Simulation summary

Task: estimate the rev-vdW-DF2 result for the band of the antisymmetric Si-C stretch of CH3 bonded to Si (mixed with the rock of CH3 bonded to Si; one mode per cell) at the reacting site after the step SiMe3(NMe2) → SiMe3* + NMe2* on p(2×2) buckled-dimer reconstruction of clean Si(100) (1.2 nm² supercell) (remark: the product may have lower forms).
Answer: harmonic wavenumber 668 cm-1

Q: What does r2SCAN give for the carbon–nitrogen complex (C<sub>O</sub>–N<sub>O</sub>) in low quartz (SiO<sub>2</sub>) (charge 0, C1 symmetry, local vibrational mode: the highest of 2, in a phonon gap) (remark: its lab check passed, but had no case like this)?
A: The harmonic wavenumber is 975 cm-1, the harmonic wavenumber after ¹⁴N → ¹⁵N isotopic substitution at the defect N atom is 972 cm-1, the vibrational frequency in the harmonic approximation with the defect's C labelled as ¹³C rather than ¹²C is 973 cm-1 and the harmonic wavenumber ν̃ with a nearby oxygen-16 atom replaced by oxygen-18 is 962 cm-1.